Computed values

Bi1 Ca1 Y1 in I4/mmm
functional: r2SCAN+rVV10
states at the Fermi level: 0.42 per eV per atom

Sc8C3NS4 in R-3m
functional: r²SCAN
states at the Fermi level: 0.15 per eV per atom

Pd7 Y3 in C2/m
functional: r²SCAN
states at the Fermi level: 0.32 per eV per atom

PbMo₆Se₈ Chevrel phase
functional: r²SCAN
states at the Fermi level: 0.47 per eV per atom

Ir4 Ni1 Rh1 in P4/mmm
functional: r²SCAN
states at the Fermi level: 0.96 per eV per atom

Ca1 Ga5 Ni1 in P4/mmm
functional: r²SCAN
states at the Fermi level: 0.29 per eV per atom

Ag7 Al2 Zn3 in P1̄
functional: r²SCAN
states at the Fermi level: 0.24 per eV per atom

Al1 Fe1 Ni2 in Fm3̄m
functional: r²SCAN
states at the Fermi level: 0.96 per eV per atom

Ba4 Ir3 O12 Zn1 in R3̄m
functional: r²SCAN
states at the Fermi level: 0.51 per eV per atom

Ge1 Pt6 Rh1 in Fmmm
functional: r²SCAN
states at the Fermi level: 1.05 per eV per atom

B6 Eu1 O12 Ra2 in R3̄
functional: r²SCAN
states at the Fermi level: 0.047 per eV per atom

Ag1 Ca1 Cu10 in Pmmm
functional: r²SCAN
states at the Fermi level: 0.29 per eV per atom

Ge4 Sr3 in Immm
functional: r²SCAN
states at the Fermi level: 0.40 per eV per atom

Ge1 N2 S1 Sc4 in P6̄m2
functional: r²SCAN
states at the Fermi level: 0.29 per eV per atom

Ca1 O8 Pu3 Rb4 in R3̄m
functional: r2SCAN+U
states at the Fermi level: 0.28 per eV per atom

F8 Pu2 U1 in C2/m
functional: r2SCAN+U
states at the Fermi level: 0.88 per eV per atom

S4 Se3 Si1 Y8 in R3̄m
functional: r²SCAN
states at the Fermi level: 0.38 per eV per atom

LaPdSn5 in P4/mmm
functional: r²SCAN
states at the Fermi level: 0.53 per eV per atom

TiAg3Zn4 in P4/mmm
functional: r²SCAN
states at the Fermi level: 0.32 per eV per atom

Ag1 Ba1 In1 Sn2 in I4̄m2
functional: r²SCAN
states at the Fermi level: 0.20 per eV per atom

Eu1 O16 Pd2 S4 in C2/m
functional: r²SCAN
states at the Fermi level: 0.44 per eV per atom

Al4 Au3 Ba2 Cu1 in P4̄m2
functional: r²SCAN
states at the Fermi level: 0.61 per eV per atom

In1 La2 Pd4 Zn3 in P4̄m2
functional: r²SCAN
states at the Fermi level: 0.49 per eV per atom

YFe11Si in C2/m
functional: r²SCAN
states at the Fermi level: 0.66 per eV per atom